DFT results

formula  symmetry  case  theory  remark  result
ordered WSe0.5Te1.5  C2/m  -  rev-vdW-DF2  -  hole effective mass mh* harmonically averaged over directions 1.619 m0
Sc2Li2Te3Se  R3m  -  DFT-PBEsol  -  hole effective mass mh* harmonically averaged over directions 1.057 m0
BiAg6SbSe6  R3  -  DFT-PBE  -  hole effective mass mh* harmonically averaged over directions 0.474 m0; mixing enthalpy with respect to R3c Ag3SbSe3 and R3c Ag3BiSe3 0.225 meV atom⁻¹
In2Te5 (diindium pentatelluride)  I4/m  -  DFT-PBEsol  -  hole effective mass mh* harmonically averaged over directions 0.291 m0; G_VRH 15.26 GPa; VRH-averaged elastic modulus E 36.38 GPa; elastic stiffness constant C11 42.34 GPa; elastic stiffness constant C12 3.50 GPa; elastic stiffness constant C13 8.45 GPa
SnZrSr2O6  I4/m  -  DFT-PBE  doubtful  hole effective mass mh* harmonically averaged over directions 2.356 m0
Sn3S2Se4  Cm  ultrathin sheet, 2 layers  PBE+D3(BJ)  doubtful  hole effective mass mh* harmonically averaged over directions 0.370 m0
WMg2CaO6  P2_1/c  -  DFT-r2SCAN  doubtful  hole effective mass mh* harmonically averaged over directions 2.604 m0
MgZn2Cd3O6  Cm  -  DFT-PBE  -  hole effective mass mh* harmonically averaged over directions 0.306 m0; mixing enthalpy with respect to Cm MgZn5O6 and Cm MgCd5O6 14.15 meV atom⁻¹